Computed values

PBE run on Zn₆NiIr₅B₃ (space group Cmcm, orthorhombic) finished: heat of formation = -0.26 eV/atom
PET-OMat-S (machine-learned potential) run on GaIn₃AsP₃ (space group Pmm2, orthorhombic) finished: heat of formation = -0.25 eV/atom
MACE-MPA-0 (machine-learned potential) run on ordered Mg₀.₂Zn₀.₈O (space group I4̄m2, tetragonal) finished: heat of formation = -1.81 eV/atom
PET-OMAD-S (machine-learned potential) run on Al₃In₃Sc₂N₈ (space group Cmm2, orthorhombic) finished: heat of formation = -0.93 eV/atom
LDA run on FeCrB₄ (space group P6̄m2, hexagonal) (remark: doubtful: it includes the strain energy of another functional's geometry) finished: heat of formation = -0.31 eV/atom
PBE run on VTaGe₂ (space group R3̄m, rhombohedral) (remark: not the ground state) finished: heat of formation = 0.10 eV/atom
PBE run on Mo₃RuSi₈ (space group Cmmm, orthorhombic) (remark: doubtful: it includes the strain energy of another functional's geometry) finished: heat of formation = -0.13 eV/atom
LDA run on Cd₆SSe₂Te₃ (space group C2, monoclinic) (remark: doubtful: it includes the strain energy of another functional's geometry) finished: heat of formation = -0.30 eV/atom